Computed values

Task: estimate the PBEsol+U, on the structure from r2SCAN+U, of the electrons alone, at long wavelengths result for orthorhombic VDy₂O₅ [Pnma].
Answer: refractive index 2.151 and linear birefringence 0.024

Q: What does r²SCAN give for trigonal Mo₄Nb₃Ti₂ [P3̄m1]?
A: The ratio of the two largest principal plasma energies (smaller/larger) is 1, the solar absorptivity of a planar surface is 32 %, the LSPR quality factor −ε′/ε″ (λ = 1550 nm) is 1.18, the reflectivity at 1550 nm is 88 % and the reflectance difference between polarizations at 1550 nm is 2 points.